Computed values

formula & space group & system & method & result \\
\hline
ordered MgBr0.5Cl1.5 & R-3m, #166 & Ni-on-Mg substitution, site 9e at 0.5 0 0, in the growth that favours it most & r2SCAN+rVV10 with HSE06 band edges & formation energy with Fermi level at valence band top (charge +2) -0.17 eV; formation energy with Fermi level at valence band top (charge +1) -0.39 eV; formation energy with Fermi level at valence band top (charge 0) 0.35 eV; formation energy with Fermi level at valence band top (charge -1) 5.01 eV; formation energy with Fermi level at valence band top (charge -2) 11.32 eV \\
NdTlS2 & R-3m, #166 & S-on-Tl antisite, in the growth that favours it most & r2SCAN+rVV10 with HSE06 band edges & formation energy with Fermi level in mid gap 0.75 eV \\
Gd0.667Y2.333GaO6 & Cmc2_1, #36 & randomly substituted solid solution & r2SCAN & volume 13.4 Å³/atom \\
ordered W0.5Mo0.5S2 & Cmm2, #35 & S vacancy, site 4e at 0 0.12 0.33, in the growth that favours it most & r2SCAN+rVV10 with HSE06 band edges & formation energy with Fermi level in mid gap 1.64 eV \\